Simulation summary

Ga diffusion along the Σ7 (321)[-111] symmetric tilt grain boundary in fcc Al by RPBE (remark: the same calculation in r2SCAN missed its lab check) → migration barrier of the pair of substitutional Ga and a vacancy on Al sites (along [-111]) 0.46 eV, migration barrier of the pair of substitutional Ga and a vacancy on Al sites (along [1-45]) 0.46 eV